half-Heusler LaPtBi in F-43m by rev-vdW-DF2 => volume 27.7 Å^3/atom
ZnMnCl4 in R-3m, #166 by r2SCAN+U+rVV10 => elastic shear modulus 13 GPa, Young modulus 33 GPa